First-principles data

We ran r2SCAN+SOC on a N_C center (site 3 of 5) in C5GeSi6 in Pm, #6 (1 out of 10) (remark: doubtful: it includes the strain energy of another functional's geometry) and found that its substitution energy is 0.15 eV.
When a Si_Ge center in GaGeSb in P-3m1, #164 (1 out of 8) is calculated with vdW-DF2, the substitution energy is 0.35 eV.
We ran OFR2 on Co substituting for Zn (12-fold site) in Hf3Zn3N in Fd-3m (1 in 12) (remark: doubtful: it includes the strain energy of another functional's geometry) and found that its substitution energy is -0.07 eV.
We ran PET-OMat-S (machine-learned potential) on a Sn_Ga center in Ba2Ga3Mg6 in P31m, #157 (1 out of 9) and found that its substitution energy is -0.57 eV.
We ran DFT-PBEsol on Ge substituting for Ga in Cu2MnGaSe4 in I-42m (1 in 4) and found that its substitution energy is 0.78 eV.
We ran MACE-MPA-0 (machine-learned potential) on Au substituting for Te (site 2 of 5) in rhombohedral Ga7Te10 in R32 (1 in 20) and found that its substitution energy is 0.81 eV.
We ran DFT-r2SCAN on a Nb_W center in CoSi2WZr in I-4m2, #119 (1 out of 5) (remark: doubtful) and found that its substitution energy is -0.64 eV.
We ran r2SCAN+D3(BJ)-ATM on an I_Br center in Ba3BrInSe4 in Fmmm, #69 (1 out of 4) and found that its substitution energy is 0.84 eV.
We ran DFT-PBEsol on a Bi_In center (site 3 of 3) in In2Pt3 in P63/mmc, #194 (1 out of 16) and found that its substitution energy is 1.21 eV.
When Hg substituting for Cd (next to 2 Se and 2 Te) in MgCd2SeTe2 in Imm2 (1 in 10) is calculated with optB88-vdW (remark: doubtful: it includes the strain energy of another functional's geometry), the substitution energy is 0.52 eV.
We ran r2SCAN+D3(BJ) on a Te_As center in AsBe2P3Si2 in C2, #5 (1 out of 6) and found that its substitution energy is 1.60 eV.
When Zr substituting for V in Nb2VMo in F-43m (1 in 8) is calculated with r2SCAN+SOC, the substitution energy is 0.56 eV.
When a Sb_Te center (site 2 of 2) in BaSrTe2 in R3m, #160 (1 out of 14) is calculated with BLYP+D3 (remark: doubtful: it includes the strain energy of another functional's geometry), the substitution energy is 2.39 eV.
When a Cr_W center in inverse trirutile O6V2W (1 out of 4) is calculated with DFT-HSE06, the substitution energy is 1.10 eV.
When a Ta_Ga center (site 2 of 2) in 3R-GaSe (1 out of 14) is calculated with DFT-r2SCAN (remark: doubtful: it includes the strain energy of another functional's geometry), the substitution energy is 2.51 eV.
When Lu substituting for Ag (site 2 of 2) in 4H-Ag in P63/mmc (1 in 36) is calculated with DFT-PBEsol (remark: doubtful), the substitution energy is -0.93 eV.
We ran SevenNet-0 (machine-learned potential) on a Ga_Si center (site 9 of 10) in GeSi10Sn3 in Cm, #8 (1 out of 50) and found that its substitution energy is 0.08 eV.
We ran DFT-r2SCAN on a Mg_In center (10-fold site) in In5Rh in I4/mcm, #140 (1 out of 20) and found that its substitution energy is -0.32 eV.
We ran DFT-r2SCAN on a Zn_Bi center in rhombohedral Ba2BiO6Ta (1 out of 4) (remark: doubtful) and found that its substitution energy is 0.02 eV.
We ran r2SCAN+SOC on a Bi_Se center (site 1 of 2) in Cu3PSSe3 in Cm, #8 (1 out of 12) (remark: doubtful: it includes the strain energy of another functional's geometry) and found that its substitution energy is 1.51 eV.
When Al substituting for Cd (site 2 of 3) in Cd3Zn3Se5Te in Cm (1 in 9) is calculated with r2SCAN+rVV10+SOC (remark: doubtful: it includes the strain energy of another functional's geometry), the substitution energy is 0.71 eV.
When Pb substituting for Sn in BaB2SnO6 in R-3 (1 in 4) is calculated with DFT-PBEsol, the substitution energy is 2.72 eV.
We ran PET-OMat-S (machine-learned potential) on a Si_Ge center (site 2 of 3) in Ge4InPd3Sr2 in C222, #21 (1 out of 12) and found that its substitution energy is -0.02 eV.
When a Ge_Al center (next to 12 Al) in Al7Au in Fm-3m, #225 (1 out of 56) is calculated with DFT-HSE06, the substitution energy is 0.47 eV.
When a Ta_Mg center in AlB2-type B2Mg in P6/mmm, #191 (1 out of 18) is calculated with DFT-r2SCAN, the substitution energy is -1.92 eV.
We ran DFT-PBEsol on Pd substituting for Pt in Ca3Pt2In3 in P31m (1 in 6) and found that its substitution energy is 0.30 eV.
We ran BEEF-vdW on a Mn_Ru center in La4MgRu in F-43m, #216 (1 out of 4) (remark: doubtful: it includes the strain energy of another functional's geometry) and found that its substitution energy is 1.59 eV.
We ran DFT-PBEsol on a Hf_Ta center in Mo2NbTa in P4/mmm, #123 (1 out of 8) and found that its substitution energy is 0.39 eV.
When a Co_Si center (4-fold site) in Pt2Si3 in P63/mmc, #194 (1 out of 18) is calculated with r2SCAN+rVV10, the substitution energy is 1.30 eV.
We ran DFT (LDA) on a W_Ga center in GaSb-I (1 out of 16) (remark: doubtful: it includes the strain energy of another functional's geometry) and found that its substitution energy is 4.07 eV.
When a Mg_Pt center in L12 AgPt3 in Pm-3m, #221 (1 out of 24) is calculated with r2SCAN-L (remark: doubtful: it includes the strain energy of another functional's geometry), the substitution energy is -1.66 eV.
When a Cd_Al center in Al2Cu9Ga in P4/mmm, #123 (1 out of 8) is calculated with DFT-r2SCAN, the substitution energy is 1.07 eV.